According to DFT-PBEsol, the band of the Hf-N stretch of N bonded to two C and Hf (mixed with the rock of CH3 bonded to N; the higher in wavenumber of 2 such; one mode per cell) at the reacting site before the step O-H* + O-Hf(C5H5)(NMe2)2* → (O)2Hf(C5H5)(NMe2)* + HNMe2 (earlier: HfCp(NMe2)3 binds at O-H and loses NMe2 as HNMe2) on amorphous SiO2 with 4.1 OH per nm² (1.5 nm² cell) (remark: not checked against measurements; one small patch, and a learned potential made the glass; rough, from few k-points) has an infrared intensity (per cell, summed over both in-plane directions) of 21 km/mol.
At the DFT-PBEsol level, the band of the wag of SiH2 bonded to two Si (one mode per cell) at the reacting site before the step H* + H* → H2(g) (with one atom from each of two neighbouring top atoms that aren't dimerised (SiH-H and GeH-H); each site atom also has an outer H) on H-passivated Si(001)-2×1 (2.4 nm² cell) (remark: not checked against measurements) shows an infrared intensity (per cell, field normal to the surface) of 0.0 km/mol.